DFT results

Calculations on a substitutional Mn impurity at the Ga site in wurtzite gallium(III) nitride (charge +2, spin 1, about C3v symmetry, nucleus: Ga with 4 N at 1.94 to 1.96 Å, 5.53 Å from the atom with the most spin, mean of 3 alike) with DFT-HSE06 (remark: the isotropic part lacks core polarization) yield an isotropic ⁶⁹Ga hyperfine coupling a of 2.02 MHz and an axial ⁶⁹Ga hyperfine coupling b (A∥ = a + 2b) of 0.12 MHz.
With r2SCAN on HSE06 geometries, we obtain for a vacancy of Ga in zinc-blende GaP (space group F-43m) (charge -1, spin 1, about C3v symmetry, nucleus: Ga with 4 P at 2.33 to 2.39 Å, 4.44 Å from the atom with the most spin, mean of 3 alike) (remark: rough, as it's sensitive to the k-mesh; the isotropic part lacks core polarization; in a test radical the isotropic part was over 25% off the all-electron value) an isotropic ⁶⁹Ga hyperfine coupling a of 6.16 MHz and an axial ⁶⁹Ga hyperfine coupling b (A∥ = a + 2b) of 1.15 MHz.
With DD-PBE0 on HSE06 geometries, we obtain for the vacancy-H pair (V_As–H_i) in cubic gallium(III) arsenide (charge +1, spin 1/2, about Cs symmetry, nucleus: Ga with 3 As at 2.46 to 2.48 Å and 1 H at 2.79 Å, with the most spin) (remark: this charge is never the stable one; the isotropic part lacks core polarization) an isotropic ⁶⁹Ga hyperfine coupling a of 1374 MHz and an axial ⁶⁹Ga hyperfine coupling b (A∥ = a + 2b) of 63.0 MHz.
With r2SCAN on HSE06 geometries, we obtain for a vacancy of Ga next to interstitial H in InGaZnO4 (space group P2/m) (Ga and Zn ordered in rows, charge -1, spin 1/2, about C1 symmetry, nucleus: Ga with 5 O at 1.89 to 2.15 Å, 3.86 Å from the atom with the most spin) (remark: this charge is never the stable one; the isotropic part lacks core polarization; in a test radical the isotropic part was over 25% off the all-electron value) an isotropic ⁶⁹Ga hyperfine coupling a of -16.0 MHz and an axial ⁶⁹Ga hyperfine coupling b (A∥ = a + 2b) of 1.47 MHz.
With DFT-HSE06, we obtain for the C-vacancy pair (C_O–V_O) in beta-gallium(III) oxide (charge +1, spin 1/2, on the O site with 3 Ga at a mean 1.91 Å and the O site with 4 Ga at a mean 2.01 Å, about Cs symmetry, nucleus: Ga with 3 O at 1.87 to 1.89 Å and 1 C at 1.94 Å, 1.94 Å from the atom with the most spin) (remark: this charge is never the stable one; the isotropic part lacks core polarization) an isotropic ⁶⁹Ga hyperfine coupling a of -115 MHz and an axial ⁶⁹Ga hyperfine coupling b (A∥ = a + 2b) of 11.0 MHz.